{"formula": "zircon (ZrSiO₄)", "case": "P_Si-P_Si pair, charge 0, atom: P with 3 O at 1.56 to 1.59 Å and 1 Si at 2.33 Å, part of the defect", "xc": "PBEsol ΔSCF on r2SCAN geometries", "remark": "such values missed their lab check, which had only other elements", "P 2p core-level binding energy shift relative to substitutional P on the Si site in charge state +1 [eV]": -2.22}
{"formula": "alpha-quartz GeO2", "sg": "P3121", "case": "P on Ge's site next to Y on Ge's site, charge 0, atom: P with 4 O at 1.49 to 1.57 Å, part of the defect", "xc": "r2SCAN ΔSCF", "remark": "such values missed their lab check, which had only other elements", "P 2p core-level binding energy shift relative to substitutional P on the Ge site in charge state +1 [eV]": -1.14, "initial-state contribution to the P 2p core-level shift relative to substitutional P on the Ge site in charge state +1 [eV]": -1.19, "final-state contribution to the P 2p core-level shift relative to P on the Ge site in charge state +1 [eV]": 0.05}
{"formula": "GaP", "case": "point defect Zr_Ga, charge +1, atom: P with 4 Ga at 2.36 to 2.37 Å, 4.5 Å from the defect", "xc": "PBEsol ΔSCF on r2SCAN geometries", "remark": "such values missed their lab check, which had only other elements; one k-point can split like atoms by about 0.3 eV", "P 2p BE shift vs. pristine crystal [eV]": 0.26}
{"formula": "zinc-blende Si₀.₅Ge₀.₅", "case": "Sb_Si-P_Ge pair, an ordered alloy, charge 0, atom: P with 3 Si at 2.26 to 2.27 Å, part of the defect", "xc": "r2SCAN ΔSCF", "remark": "such values missed their lab check, which had only other elements; one k-point can split like atoms by about 0.3 eV", "P 2p core-level binding energy shift relative to substitutional P on the Ge site in charge state +1 [eV]": -1.71, "initial-state contribution to the P 2p core-level shift relative to substitutional P on the Ge site in charge state +1 [eV]": -1.60, "final-state contribution to the P 2p core-level shift relative to P on the Ge site in charge state +1 [eV]": -0.11}